KB2TaO6 (space group R-3) by DFT-PBEsol (remark: without LO-TO splitting) -> highest phonon wavenumber at q = 0 (without LO–TO splitting) 1228 cm⁻¹
CaSnWO$_{6}$ (space group No. 149) by DFT-PBEsol (remark: without LO-TO splitting) -> highest phonon wavenumber at q = 0 (without LO–TO splitting) 764 cm⁻¹
Se (selenium) (space group No. 4) by PET-MAD-S 1.6+D3(BJ) (machine-learned potential) (remark: doubtful; without LO-TO splitting) -> highest phonon wavenumber at q = 0 (without LO–TO splitting) 262 cm⁻¹; vs expt.: Se (trigonal, P3121): highest zone-centre phonon = 29.5 meV (A1 mode, Raman)
Ga3AlPAs3 (space group Pmm2), +1.5% biaxial strain in the (001) plane by DFT-PBEsol (remark: without LO-TO splitting) -> highest phonon wavenumber at q = 0 (without LO–TO splitting) 406 cm⁻¹
Ni$_{3}$Ge (space group No. 194) by DFT (LDA) (remark: without LO-TO splitting) -> highest phonon wavenumber at q = 0 (without LO–TO splitting) 317 cm⁻¹
A15 Ta$_{3}$Pt by DFT-r2SCAN (remark: without LO-TO splitting) -> highest phonon wavenumber at q = 0 (without LO–TO splitting) 249 cm⁻¹
Ta2Pd (space group P4/nmm), +0.75% shear strain between [001] and [100] by DFT-r2SCAN (remark: without LO-TO splitting) -> highest phonon wavenumber at q = 0 (without LO–TO splitting) 191 cm⁻¹
Cd$_{3}$In$_{2}$GaP$_{3}$Se$_{3}$ (space group No. 8), +1.6% equibiaxial strain in (010), other strain components zero by PET-OMat-S (machine-learned potential) (remark: without LO-TO splitting) -> highest phonon wavenumber at q = 0 (without LO–TO splitting) 310 cm⁻¹
CsLuRuH$_{6}$ (space group No. 216) by PET-OMAD-S (machine-learned potential) (remark: without LO-TO splitting) -> highest phonon wavenumber at q = 0 (without LO–TO splitting) 1797 cm⁻¹
LiNbO3-type zinc metagermanate, shear strain of +3.6% between the [1$\bar{1}$00] and [11$\bar{2}$0] directions by DFT-PBEsol (remark: without LO-TO splitting) -> highest phonon wavenumber at q = 0 (without LO–TO splitting) 717 cm⁻¹
BaLaS$_{2}$F (space group No. 129), ε$_{biax}$ = +1% in the (100) plane by PET-OMat-S (machine-learned potential) (remark: without LO-TO splitting) -> highest phonon wavenumber at q = 0 (without LO–TO splitting) 349 cm⁻¹
MgPb$_{2}$SnSe$_{4}$ (space group No. 12) by DFT-r2SCAN (remark: without LO-TO splitting) -> highest phonon wavenumber at q = 0 (without LO–TO splitting) 192 cm⁻¹
HfFe$_{5}$ (space group No. 216), +1.2% uniaxial strain parallel to [110] by DFT-PBEsol (remark: without LO-TO splitting) -> highest phonon wavenumber at q = 0 (without LO–TO splitting) 419 cm⁻¹
HfZrCo$_{2}$Zn (space group No. 44), +0.75% uniaxial strain parallel to [010] by MACE-MPA-0 (machine-learned potential) (remark: without LO-TO splitting) -> highest phonon wavenumber at q = 0 (without LO–TO splitting) 247 cm⁻¹
A15 trichromium silicide, ε$_{biax}$ = -3.6% in the (110) plane by PET-OMat-S (machine-learned potential) (remark: without LO-TO splitting) -> highest phonon wavenumber at q = 0 (without LO–TO splitting) 488 cm⁻¹
fergusonite lutetium niobate, +1.6% uniaxial strain parallel to [100] by DFT-r2SCAN (remark: without LO-TO splitting) -> highest phonon wavenumber at q = 0 (without LO–TO splitting) 804 cm⁻¹
Ta$_{3}$Mo$_{2}$Co (space group No. 123) by EAM (force field) (remark: without LO-TO splitting) -> highest phonon wavenumber at q = 0 (without LO–TO splitting) 209 cm⁻¹
Ca$_{2}$Pt$_{5}$AuAl$_{4}$ (space group No. 65) by DFT-PBEsol (remark: without LO-TO splitting) -> highest phonon wavenumber at q = 0 (without LO–TO splitting) 425 cm⁻¹
Y2Co2Cu (space group Immm) by HSEsol (remark: doubtful; without LO-TO splitting) -> highest phonon wavenumber at q = 0 (without LO–TO splitting) 228 cm⁻¹
SnPt3Ge2 (space group P6/mmm) by PET-OMat-S (machine-learned potential) (remark: doubtful: it relaxed to a cell whose proportions differ from the given one's by over 8%; without LO-TO splitting) -> highest phonon wavenumber at q = 0 (without LO–TO splitting) 216 cm⁻¹
Ga3AlP2Sb2 (space group P3m1) by PET-MAD-S 1.6 (machine-learned potential) (remark: without LO-TO splitting) -> highest phonon wavenumber at q = 0 (without LO–TO splitting) 384 cm⁻¹
Na2CdCl4 (space group Cmmm) by PBEsol+D3(BJ) (remark: without LO-TO splitting) -> highest phonon wavenumber at q = 0 (without LO–TO splitting) 232 cm⁻¹
ZrSSe (space group No. 11), ε$_{biax}$ = -0.75% in the (100) plane by PET-OMAD-S+D3(BJ) (machine-learned potential) (remark: without LO-TO splitting) -> highest phonon wavenumber at q = 0 (without LO–TO splitting) 329 cm⁻¹
Y$_{2}$Au$_{2}$Te (space group No. 187) by DFT-r2SCAN (remark: without LO-TO splitting) -> highest phonon wavenumber at q = 0 (without LO–TO splitting) 172 cm⁻¹
Ag$_{2}$Se (silver selenide) (space group No. 164) by vdW-DF-cx (remark: doubtful: it relaxed to a cell whose proportions differ from the given one's by over 8%; without LO-TO splitting) -> highest phonon wavenumber at q = 0 (without LO–TO splitting) 125 cm⁻¹
Sn$_{2}$GeSi$_{2}$ (space group No. 166), ε$_{biax}$ = +0.8% in the (0001) plane by PET-MAD-S 1.6 (machine-learned potential) (remark: without LO-TO splitting) -> highest phonon wavenumber at q = 0 (without LO–TO splitting) 403 cm⁻¹
YZnSn$_{2}$ (space group No. 129), +1% equibiaxial strain in (001), other strain components zero by DFT-r2SCAN (remark: without LO-TO splitting) -> highest phonon wavenumber at q = 0 (without LO–TO splitting) 174 cm⁻¹
B$_{2}$NP (space group No. 115), ε$_{biax}$ = +2.4% in the (001) plane by DFT-PBEsol (remark: without LO-TO splitting) -> highest phonon wavenumber at q = 0 (without LO–TO splitting) 884 cm⁻¹
Ca$_{2}$CuO$_{4}$ (space group No. 139), constrained to the Sr$_{2}$CuO$_{4}$ lattice by DFT-HSE06 (remark: without LO-TO splitting) -> highest phonon wavenumber at q = 0 (without LO–TO splitting) 543 cm⁻¹
TaCu (space group No. 187) by DFT-HSE06 (remark: without LO-TO splitting) -> highest phonon wavenumber at q = 0 (without LO–TO splitting) 205 cm⁻¹
Rh$_{3}$Cu (space group No. 123) by rev-vdW-DF2 (remark: without LO-TO splitting) -> highest phonon wavenumber at q = 0 (without LO–TO splitting) 254 cm⁻¹
Zn$_{2}$SeTe (space group No. 156), under an applied pressure of 0.5 GPa by DFT-PBEsol (remark: without LO-TO splitting) -> highest phonon wavenumber at q = 0 (without LO–TO splitting) 233 cm⁻¹